tetragonal NdAg2Ge2 (I4/mmm, no. 139) was studied in r²SCAN, where its number of electrons in occupied 5d states per Nd atom equals 2.2, its normalized first moment of the occupied Nd 5d projected density of states about E_F equals -2.52 eV, its number of electrons in occupied 4d states per Ag atom equals 9.8, its normalized first moment of the occupied Ag 4d projected density of states about E_F equals -5.43 eV, its number of electrons in occupied 4s states per Ge atom equals 1.4 and its normalized first moment of the occupied Ge 4s projected density of states about E_F equals -9.15 eV.
tetragonal MnCo3 (I4/mmm, no. 139) was studied in r²SCAN, where its number of electrons in occupied 3d states per Mn atom equals 5.7, its normalized first moment of the occupied Mn 3d projected density of states about E_F equals -2.50 eV, its number of electrons in occupied 3d states per Co atom equals 7.8 and its normalized first moment of the occupied Co 3d projected density of states about E_F equals -2.67 eV.
triclinic Sc13Sn2 (P-1, no. 2) was studied in r²SCAN, where its number of electrons in occupied 3d states per Sc atom equals 1.8, its normalized first moment of the occupied Sc 3d projected density of states about E_F equals -0.96 eV, its number of electrons in occupied 5s states per Sn atom equals 1.4, its normalized first moment of the occupied Sn 5s projected density of states about E_F equals -7.86 eV, its number of electrons in occupied 5p states per Sn atom equals 3.5 and its normalized first moment of the occupied Sn 5p projected density of states about E_F equals -2.57 eV.
hexagonal Rb5AgBi2 (P6_3/mmc, no. 194) was studied in r2SCAN+rVV10, where its number of electrons in occupied 4p states per Rb atom equals 6.0, its mean energy of the filled rubidium 4p states measured from the valence band edge equals -12.37 eV, its number of electrons in occupied 4d states per Ag atom equals 9.9, its mean energy of the filled silver 4d states measured from the valence band edge equals -4.06 eV, its number of electrons in occupied 6s states per Bi atom equals 1.8 and its mean energy of the filled bismuth 6s states measured from the valence band edge equals -9.49 eV.
Within r²SCAN, tetragonal Sc3Cu2Au (P4/mmm, no. 123) is found to have a number of electrons in occupied 3d states per Sc atom of 1.9, a normalized first moment of the occupied Sc 3d projected density of states about E_F of -2.01 eV, a number of electrons in occupied 3d states per Cu atom of 9.7, a normalized first moment of the occupied Cu 3d projected density of states about E_F of -3.32 eV, a number of electrons in occupied 5d states per Au atom of 9.6 and a normalized first moment of the occupied Au 5d projected density of states about E_F of -5.30 eV.
orthorhombic Sc3AuC (Imma, no. 74) was studied in r²SCAN, where its number of electrons in occupied 3d states per Sc atom equals 1.8, its normalized first moment of the occupied Sc 3d projected density of states about E_F equals -1.92 eV, its number of electrons in occupied 5d states per Au atom equals 9.5, its normalized first moment of the occupied Au 5d projected density of states about E_F equals -4.84 eV, its number of electrons in occupied 2p states per C atom equals 3.6 and its normalized first moment of the occupied C 2p projected density of states about E_F equals -2.27 eV.
Within r²SCAN, tetragonal MgMn2Au4Al (P4/mmm, no. 123) is found to have a number of electrons in occupied 3d states per Mn atom of 5.5, a normalized first moment of the occupied Mn 3d projected density of states about E_F of -3.49 eV, a number of electrons in occupied 5d states per Au atom of 9.7, a normalized first moment of the occupied Au 5d projected density of states about E_F of -5.32 eV, a number of electrons in occupied 3p states per Al atom of 2.8 and a normalized first moment of the occupied Al 3p projected density of states about E_F of -4.21 eV.
Within r2SCAN+rVV10, monoclinic lead(IV) chloride (C2/c, no. 15) is found to have a number of electrons in occupied 6s states per Pb atom of 1.3, a mean energy of the filled lead 6s states measured from the valence band edge of -7.98 eV, a number of electrons in occupied 6p states per Pb atom of 1.6, a number of electrons in occupied 3p states per Cl atom of 5.3 and a mean energy of the filled chlorine 3p states measured from the valence band edge of -1.21 eV.